First-principles data

Compound & Case & Method & Remark & Result \\
\hline
trimethylaluminum (TMA) adsorbed on clean Pt(111) & 0.94 intact molecules per nm² & r2SCAN+rVV10 & at best metastable, as a reacted form is lower in r2SCAN+rVV10 & Q$_{Bader}$(adsorbate), net 0.45 e; ΔΦ$_{ads}$ -1.86 eV \\
gaseous Ga(EtCp)Me2 & name: (ethylcyclopentadienyl)dimethylgallium & PBE0-D3(BJ)//ωB97X-D3(BJ) & not checked against measurements & first vertical ionization energy 7.89 eV; IP_ad (cation rearranges during geometry optimization) 7.27 eV; adiabatic EA 0.17 eV; VDE of the anion 1.19 eV \\
NH$_{2}$/NH-terminated amorphous Si$_{3}$N$_{4}$ (4.3 NH$_{2}$/nm², 4.3 NH/nm²) & tetrakis(dimethylamido)hafnium adsorbed on a full inhibitor layer of butanoic acid (bound by nPrCOOH + NH2* → C4H7O2* + NH3; 4.3 per nm²), less one molecule per cell,, surface cell area 1.16 nm² & HSE06-D3(BJ)//r2SCAN+rVV10 & not checked against measurements; one patch of a glass that a learned potential made; the slab has a lower form & molecular adsorption energy (negative if bound) -0.74 eV \\
one In atom on free-standing monolayer 1T-PtSe2 with two Se vacancies, one in each face and as close as they can be & - & r2SCAN+rVV10 & not checked against measurements; may not be converged; leaving the opening costs more & penetration barrier through the sheet from the most stable site 0.96 eV \\
4H-silicon carbide & defect pair of Si-site Ti and a vacant Si site, 4H polytype, charge -3, spin 1/2, on the hexagonal site of Si and the quasi-cubic site of Si, about C1 symmetry, nucleus: Si with 4 C at 1.83 to 1.90 Å, 1.83 Å from the atom with the most spin & DD-PBE0 on HSE06 geometries & the isotropic part lacks core polarization & isotropic ²⁹Si hyperfine parameter A$_{iso}$ 27.4 MHz; ²⁹Si anisotropic hyperfine parameter b (with A∥ = a + 2b) 0.58 MHz \\
Ru(0001) surface covered by a quarter monolayer of oxygen on hcp sites in a (2×2) pattern & MoOCl4 adsorbed, surface cell area 1.01 nm² & rev-vdW-DF2//r2SCAN+rVV10 & not checked against measurements & molecular adsorption energy (negative if bound) -2.95 eV \\
a-Al$_{2}$O$_{3}$ (7.2 OH/nm²) & MoO2Br2 adsorbed on a full inhibitor layer of acetic acid (bound by AcOH + OH* → C2H3O2* + H2O; 5.4 per nm²), 1.11 nm² slab cell, gas phase at 10 Pa & transition-state theory on HSE06-D3(BJ)//r2SCAN+rVV10 & not checked against measurements; one patch of a glass that a learned potential made; the reference layer relaxed to a lower form; the slab has a lower form; with estimated vibrations & log10 θ$_{mol}$,eq (fractional, non-reactive) at 400 °C -6.0 \\
C$_{2}$H$_{2}$/NiSi$_{2}$(111) (Si-terminated) & - & detailed balance with unit sticking on r2SCAN+rVV10//rev-vdW-DF2 & the same calculation in rev-vdW-DF2 missed its lab check on binding energies & log10 k$_{des}$ (s⁻¹) at 200 °C -4.6; log10 k$_{des}$ (s⁻¹) at 300 °C -0.8; log10 k$_{des}$ (s⁻¹) at 400 °C 1.9 \\
gaseous RuOI2 & name: diiodooxoruthenium & ωB97M-V//ωB97X-D3(BJ) & not checked against measurements; spin-contaminated; probably a little low, as the bonds to iodine come out too short & VDE of the anion 3.41 eV \\
gas-phase ion-pair formation e⁻ + SiI(NMe2)2 → Si(NMe2)2⁺ + I⁻ + e⁻ & - & ωB97M-V//ωB97X-D3(BJ) & not checked against measurements & reaction threshold energy from thermochemistry at 0 K 5.95 eV \\
bare cobalt(0001) & reaction Ru(tmm)(CO)3 → C7H5O3Ru* + H* (by C-H scission; Ru(tmm)(CO)3 = tricarbonyl(trimethylenemethane)ruthenium) at a full inhibitor layer of acetic acid (bound by AcOH → C2H3O2* + ½ H2; 6.8 per nm²), less one molecule per cell,, 1.47 nm² slab cell, gas phase at 10 Pa & transition-state theory on r2SCAN+rVV10 & not checked against measurements; an unconfirmed saddle; assumes that the H is carried off; the inhibitors move aside, over an unknown barrier; the top may be a constrained point on the way into the layer; with estimated vibrations & log10 of the site-normalised net rate (s⁻¹) at 150 °C, parallel reactions not considered -9.4; log10 of the site-normalised net rate (s⁻¹) at 250 °C, parallel reactions not considered -7.9; log10 of the site-normalised net rate (s⁻¹) at 350 °C, parallel reactions not considered -6.8 \\
t-Hf$_{0.5}$Zr$_{0.5}$O$_{2}$:Mg (P42/nmc) with 9.38% Mg on the cation sublattice and 4.69% charge-compensating V_O on the O sublattice & relaxed lattice parameters and positions (zero stress), one Zr$_{15}$Hf$_{14}$Mg$_{3}$O$_{61}$ SQS, no configurational averaging & LDA & not checked against measurements & minimum pseudocubic lattice parameter 5.013 Å; intermediate pseudocubic lattice parameter 5.015 Å; long-axis lattice parameter of the pseudocubic cell 5.051 Å \\
Si$_{3}$Ge (space group P-4m2) with 4.17% of the Si atoms replaced by Te (1.5×10²¹ cm⁻³) & ordered alloy, periodic array of neutral dopants, site beside 2 Si and 2 Ge, at the undoped r2SCAN lattice, site symmetry mm2, no spin-orbit coupling & r2SCAN & not checked against measurements; another form is close in energy, and other methods may prefer it & doping-induced shift of the lowest level of the split conduction band edge -0.752 eV; spectral weight of the lowest CBM-derived level 9 %; E(2nd-lowest split CBM level, doped) − E$_{CBM}$(undoped) -0.121 eV; CB-edge spectral weight in the 2nd-lowest split level 89 % \\
slab model of the orthorhombic Pca21 ZrO$_{2}$ (111) surface (free-standing, 8 cation layers) & polar axis along c, 4 H$_{2}$O adsorbed on each surface per 46 Å² cell & one-shot HSE06 on r2SCAN+rVV10 orbitals and geometries & this method missed its lab check; some molecules are loosely bound and turn easily; sensitive to the arrangement of H; the k-mesh can miss a band edge & ionisation energy from the bulk band edge (polarisation's positive face) 5.37 eV; depth of the bulk valence band maximum below the vacuum level of the negative polar face 9.59 eV \\
aqueous [CdCl(OH)(H$_{2}$O)$_{3}$] complex & distorted trigonal bipyramidal, singlet & B3LYP-D4/C-PCM with no outer waters & - & r(O–H) for the most positive H 0.971 Å; zero-point energy (ZPE) 219.1 kJ mol⁻¹; CN_Cd 5 \\
gas-phase reaction Ga(NHtBu)3 → Ga(NH2)(NHtBu)2 + Me2C=CH2 & - & transition-state theory on PBE0-D3(BJ) & not checked against measurements & log10 of the high-pressure-limit unimolecular rate constant k∞ in s⁻¹ at 200 °C -16.2; log10 of the high-pressure-limit unimolecular rate constant k∞ in s⁻¹ at 300 °C -11.1; log10 of the high-pressure-limit unimolecular rate constant k∞ in s⁻¹ at 400 °C -7.5 \\